Simulation summary

Compound & Symmetry & Case & Method & Remark & Result \\
\hline
HgBeS2 & I-42d & Tm on Hg's site, in the growth that favours it most & r2SCAN with HSE06 band edges & further charges may be stable & E$_{form}$ at the VBM (q = +1) -0.16 eV; E$_{form}$ at the VBM (q = -1) 4.87 eV \\
Y$_{3}$O$_{4}$Br & Cmcm, no. 63 & F on the O site ($\mathrm{F_{O}}$), site 4c at 0 0.57 0.25, in the growth that favours it most & r2SCAN with HSE06 band edges & further charges may be stable & E$_{form}$ at the VBM (q = +1) -4.43 eV; E$_{form}$ at the VBM (q = 0) 0.79 eV; E$_{form}$ at the VBM (q = -1) 6.60 eV; E$_{form}$ at the VBM (q = -2) 12.43 eV; E$_{form}$ at the VBM (q = -3) 18.53 eV \\
Ba$_{2}$LaBiO$_{6}$ & C2/m, no. 12 & Mn on the Bi site ($\mathrm{Mn_{Bi}}$), in the growth that favours it most & r2SCAN with HSE06 band edges & - & E$_{form}$ at the VBM (q = -4) 12.38 eV \\
BaLa2ZnO5 & I4/mcm & F on O's site, site 4c at 0 0 0, in the growth that favours it most & r2SCAN with HSE06 band edges & - & E$_{form}$ at the VBM (q = +1) -2.40 eV; E$_{form}$ at the VBM (q = 0) 2.24 eV; E$_{form}$ at the VBM (q = -1) 6.90 eV \\
Li$_{4}$UO$_{5}$ & I4/m, no. 87 & vacant Li site ($\mathrm{Va_{Li}}$), in the growth that favours it most & r2SCAN with HSE06 band edges & further charges may be stable & E$_{form}$ at the VBM (q = +1) 2.47 eV; E$_{form}$ at the VBM (q = 0) 2.03 eV; E$_{form}$ at the VBM (q = -1) 2.87 eV \\
Ba$_{2}$HfTiO$_{6}$ & P4mm, no. 99 & interstitial H ($\mathrm{H_{i}}$), in the growth that favours it most & r2SCAN with HSE06 band edges & further charges may be stable & E$_{form}$ at the VBM (q = +1) -1.46 eV; E$_{form}$ at the VBM (q = 0) 2.00 eV; E$_{form}$ at the VBM (q = -1) 6.76 eV \\
ordered W$_{0.75}$Mo$_{0.25}$S$_{2}$ & P-6m2, no. 187 & vacant W site ($\mathrm{Va_{W}}$), site 1a at 0 0 0, in the growth that favours it most & r2SCAN+rVV10 with HSE06 band edges & - & E$_{form}$ at the VBM (q = 0) 4.09 eV; E$_{form}$ at the VBM (q = -1) 4.48 eV; E$_{form}$ at the VBM (q = -2) 5.16 eV \\
CdBeTe$_{2}$ & I-42d, no. 122 & interstitial Be ($\mathrm{Be_{i}}$), in the growth that favours it most & r2SCAN+rVV10 with HSE06 band edges & further charges may be stable & E$_{form}$ at the VBM (q = +2) 0.45 eV; E$_{form}$ at the VBM (q = +1) 1.91 eV; E$_{form}$ at the VBM (q = 0) 3.36 eV; E$_{form}$ at the VBM (q = -1) 5.53 eV; E$_{form}$ at the VBM (q = -2) 8.00 eV; E$_{form}$ at the VBM (q = -3) 10.73 eV \\
ordered W$_{0.5}$Mo$_{0.5}$Se$_{2}$ & P-6m2, no. 187 & Re on the Mo site ($\mathrm{Re_{Mo}}$), in the growth that favours it most & r2SCAN+rVV10 with HSE06 band edges & - & E$_{form}$ at the VBM (q = +1) 0.03 eV; E$_{form}$ at the VBM (q = 0) 0.94 eV; E$_{form}$ at the VBM (q = -1) 2.71 eV \\
CaTiGeO$_{5}$ & C2/c, no. 15 & vacant O site ($\mathrm{Va_{O}}$), site 4e at 0 0.07 0.25, in the growth that favours it most & r2SCAN with HSE06 band edges & further charges may be stable; By its imaginary polar vibration the perfect crystal would distort at 0 K, and these numbers are for the undistorted form & E$_{form}$ at the VBM (q = +2) -5.37 eV; E$_{form}$ at the VBM (q = +1) -1.45 eV \\
Ba$_{3}$SnTeS$_{4}$ & Cmcm, no. 63 & Sn-on-Ba antisite defect ($\mathrm{Sn_{Ba}}$), site 4c at 0 0.05 0.25, in the growth that favours it most & r2SCAN+rVV10 with HSE06 band edges & further charges may be stable; From another starting structure this defect rearranged the whole cell, so a lower form exists, its energies are upper limits, and its levels may be wrong & E$_{form}$ at the VBM (q = +2) 0.15 eV; E$_{form}$ at the VBM (q = +1) 0.25 eV; E$_{form}$ at the VBM (q = 0) 0.64 eV \\
monoclinic ZrO2 & P21/c & Co on Zr's site, in the growth that favours it most & r2SCAN with HSE06 band edges & - & E$_{form}$ at the VBM (q = -3) 11.73 eV \\
PtGeSe & Pca21 & F on Se's site, in the growth that favours it most & r2SCAN with HSE06 band edges & further charges may be stable & E$_{form}$ at the VBM (q = +1) 0.27 eV; E$_{form}$ at the VBM (q = 0) 1.12 eV \\
Hf$_{3}$SiO$_{8}$ & I-42m, no. 121 & vacant Hf site ($\mathrm{Va_{Hf}}$), site 4d at 0 0.5 0.25, in the growth that favours it most & r2SCAN with HSE06 band edges & further charges may be stable & E$_{form}$ at the VBM (q = +1) 5.97 eV; E$_{form}$ at the VBM (q = 0) 7.39 eV; E$_{form}$ at the VBM (q = -1) 9.06 eV; E$_{form}$ at the VBM (q = -2) 10.86 eV; E$_{form}$ at the VBM (q = -3) 12.43 eV; E$_{form}$ at the VBM (q = -4) 14.14 eV \\
Sr$_{2}$Zr$_{3}$O$_{8}$ & C2/m, no. 12 & F on the O site ($\mathrm{F_{O}}$), site 8j at 0.1 0.22 0.89, in the growth that favours it most & r2SCAN with HSE06 band edges & further charges may be stable & E$_{form}$ at the VBM (q = +1) -3.95 eV; E$_{form}$ at the VBM (q = 0) 0.83 eV \\
InAlAs2 & R3m & interstitial Al, in the growth that favours it most & r2SCAN+rVV10 with HSE06 band edges & further charges may be stable & E$_{form}$ at the VBM (q = +3) 1.00 eV; E$_{form}$ at the VBM (q = +2) 1.74 eV; E$_{form}$ at the VBM (q = +1) 2.80 eV; E$_{form}$ at the VBM (q = 0) 4.17 eV \\